First-principles data

1. H-terminated Si(110) (apart from the reaction site), band of the Si-H stretch of SiH bonded to three Si (2 modes per cell) at the reacting site before the step Cl* + H* → HCl(g) (at two bonded surface atoms (Ge-Cl and Ge-H)), 1.3 nm² cell: DFT-PBEsol average bond length for the stretching mode 1.505 Å
2. (101) surface of α-cristobalite SiO₂ with 4.9 Q³ silanols/nm², band of the O-H stretch of weakly hydrogen-bonded OH bonded to Si (one mode per cell) at the reacting site after the step O-H* + GaMe3 → O-GaMe2* + CH4, 1.6 nm² cell: DFT-PBEsol (remark: the product may have lower forms) average bond length for the stretching mode 0.990 Å